Simulation summary

Crystal & System & Method & Remark & Result \\
\hline
cyclo[CH$_2$CH$_2$CH$_2$CH$_2$CH$_2$CH] on Si/Ti-terminated (131)-oriented TiSi$_2$ (C54 structure type, axes chosen so that a < b < c) & - & optB88-vdW//rev-vdW-DF2 & the same calculation in rev-vdW-DF2 missed its lab check & formation energy (against CH4(g) and H2(g)) 3.44 eV \\
low-density amorphous InGaZnO$_4$ (4.75 g/cm³) & O atom (neighbours Ga at 1.80 Å (which has 4 O), Ga at 1.84 Å (4 O), Zn at 2.03 Å (4 O)), defect-free, melt-quenched sample 6, broadened by 1 eV, energy scale aligned to the experimental peak of ZnO & r2SCAN with a full core hole & such values missed their lab check; a learned potential made the glass & onset of the O K-edge absorption (where the cross-section reaches 0.25 Mb) 532.19 eV; centroid of the O K-edge absorption (over 528 to 548 eV) 538.66 eV; peak energy of the O K-edge absorption (the only peak) 536.5 eV \\